{"formula": "BaSbH", "sg": "P1, no. 1", "case": "+1.5% biaxial strain in the (010) plane", "xc": "r²SCAN", "remark": "doubtful", "conduction-band effective mass [m₀]": 0.23}